DFT results

crystal	symmetry	case	method	remark	result
HfZr2Se6	No. 163	-1% biaxial strain in the (0001) plane	rev-vdW-DF2	-	energy difference ΔE with respect to the unstrained lattice 2.199 meV atom⁻¹; mean in-plane stress (negative in compression) -1.375 GPa
Sb2S7	No. 2	-1% biaxial strain in the (001) plane	HSE06+D3(BJ)	-	theoretical band gap Eg 1.93 eV
hexagonal LiO	No. 194	-4.5% biaxial strain in the (10-10) plane	PBEsol	-	energy difference ΔE with respect to the unstrained lattice 22.14 meV atom⁻¹; mean in-plane stress (negative in compression) -10.03 GPa
ScNiNSe	No. 123	-	r2SCAN	doubtful: a missing or small moment may come from starting with too little spin, or none	average DOS within approximately ±0.4 eV of the Fermi level 0.456 states/eV per atom